Calculated properties

monoclinic AgYBaSe3 (space group P21/m)
functional: r2SCAN+SOC
valence-band spin splitting: 0.00 meV
linear-in-k valence-band spin-splitting parameter: 0.00 eV Å
spin splitting Δ_CB: 0.00 meV
k-linear conduction-band spin-splitting coefficient: 0.00 eV Å

tetragonal Rb2GeBr2F4 (space group I4/mmm)
functional: r2SCAN+SOC
valence-band spin splitting: 0.00 meV
linear-in-k valence-band spin-splitting parameter: 0.00 eV Å
spin splitting Δ_CB: 0.00 meV
k-linear conduction-band spin-splitting coefficient: 0.00 eV Å

hexagonal Sr3BO3P (space group P63/mmc)
functional: r2SCAN+SOC
valence-band spin splitting: 0.00 meV
linear-in-k valence-band spin-splitting parameter: 0.00 eV Å
spin splitting Δ_CB: 0.00 meV
k-linear conduction-band spin-splitting coefficient: 0.00 eV Å

spinel zinc thioaluminate
functional: r2SCAN+SOC
valence-band spin splitting: 0.00 meV
linear-in-k valence-band spin-splitting parameter: 0.00 eV Å
spin splitting Δ_CB: 0.00 meV
k-linear conduction-band spin-splitting coefficient: 0.00 eV Å

C12H8O4 (space group C2/c)
functional: r2SCAN+SOC
valence-band spin splitting: 0.00 meV
linear-in-k valence-band spin-splitting parameter: 0.00 eV Å
spin splitting Δ_CB: 0.00 meV
k-linear conduction-band spin-splitting coefficient: 0.00 eV Å

trigonal Hg2AgCs3Cl8 (space group P-3m1)
functional: r2SCAN+SOC
valence-band spin splitting: 0.00 meV
linear-in-k valence-band spin-splitting parameter: 0.00 eV Å
spin splitting Δ_CB: 0.00 meV
k-linear conduction-band spin-splitting coefficient: 0.00 eV Å

orthorhombic CaZrS3 (calcium zirconium sulfide) (space group Pnma)
functional: r2SCAN+SOC
valence-band spin splitting: 0.00 meV
linear-in-k valence-band spin-splitting parameter: 0.00 eV Å
spin splitting Δ_CB: 0.00 meV
k-linear conduction-band spin-splitting coefficient: 0.00 eV Å

cubic SnIrMgSc (space group F-43m)
functional: r2SCAN+SOC
valence-band spin splitting: 12 meV
spin splitting Δ_CB: 0.00 meV
k-linear conduction-band spin-splitting coefficient: 0.06 eV Å

trigonal ZrGaTlCl6 (space group P-31c)
functional: r2SCAN+SOC
valence-band spin splitting: 0.00 meV
linear-in-k valence-band spin-splitting parameter: 0.00 eV Å
spin splitting Δ_CB: 0.00 meV
k-linear conduction-band spin-splitting coefficient: 0.00 eV Å

α-nitrogen (N)
functional: r2SCAN+SOC
valence-band spin splitting: 0.00 meV
linear-in-k valence-band spin-splitting parameter: 0.00 eV Å
Δ_SO (conduction band): 0.008 eV
spin splitting Δ_CB: 0.00 meV
k-linear conduction-band spin-splitting coefficient: 0.00 eV Å

Na2BeF4 (space group P21/c)
functional: r2SCAN+SOC
valence-band spin splitting: 0.00 meV
linear-in-k valence-band spin-splitting parameter: 0.00 eV Å
spin splitting Δ_CB: 0.00 meV
k-linear conduction-band spin-splitting coefficient: 0.00 eV Å

monoclinic TiKCsSe3 (space group C2/m)
functional: r2SCAN+SOC
valence-band spin splitting: 0.00 meV
linear-in-k valence-band spin-splitting parameter: 0.00 eV Å
spin splitting Δ_CB: 0.00 meV
k-linear conduction-band spin-splitting coefficient: 0.00 eV Å